DFT results

Calculations on fcc ScH3 with r²SCAN yield a bulk modulus of 117 GPa. As measured, ScH3 (hexagonal (hcp metal sublattice)) has a bulk modulus of 103 GPa (pressure derivative 2.6, equation of state fit).